1. wolframite-type scandium orthotantalate: DFT (PBEsol) formation energy -3.26 eV atom⁻¹
2. ordered InAs0.5P0.25Sb0.25 (I-4, No. 82): MACE-MPA-0 (machine-learned potential) formation energy -0.20 eV atom⁻¹